DFT results

1. the gas-phase dissociation Ge(O)H⁺ (rearranged) → GeO + H⁺: ωB97M-V//ωB97X-D3(BJ) (remark: not checked against measurements) D(0 K) 8.65 eV